Computed values

Formula; Space group; Functional; Remark; Result; observed
Re8Mn7Sr10O44; P-3; r2SCAN+U; the magnetic order is undecided; magnetic moment per atom 0.19 Bohr magnetons per atom; -
KWSbO6; Ima2; DD-r2SCANH with spin-orbit coupling; -; theoretical Eg 5.75 eV; -
Ba4NaSb3O12; Im-3m; r²SCAN; -; "density 6.56 g cm⁻³; signed distance to the hull of all other phases (positive above) -49 meV/atom; atomization energy per atom 4.92 eV per atom"; density 6.65 g/cm³ (cubic)
AlPt5Dy3; P-62m; PBE; -; E_form -1.20 eV per atom; -
HgMg3Se4; P-43m; HSE06; -; theoretical Eg 2.33 eV; -
BeNi4Si; P4/mmm; r²SCAN; -; "density 7.65 g cm⁻³; signed distance to the hull of all other phases (positive above) 18 meV/atom; atomization energy per atom 4.94 eV per atom; D(EF) 0.42 per eV per atom"; -
MoTlLiO4; Cm; r²SCAN; -; "density 4.92 g cm⁻³; signed distance to the hull of all other phases (positive above) 1 meV/atom; atomization energy per atom 4.95 eV per atom"; -
Ge2VO6; P4_2/mnm; r2SCAN+U; -; E_form -2.10 eV per atom; -
Au3Cs3As2; R-3m; r2SCAN+rVV10; -; "density 7.32 g cm⁻³; signed distance to the hull of all other phases (positive above) -56 meV/atom; atomization energy per atom 3.08 eV per atom"; -
PbCuO4H4; P1; r²SCAN; the magnetic order is undecided; magnetic moment per atom 0.10 Bohr magnetons per atom; -
CsAuS3; P21/c; r2SCAN+rVV10; -; E_form -0.56 eV per atom; -
ZrSiSe; P4/nmm; HSE06; -; theoretical Eg 0.00 eV; -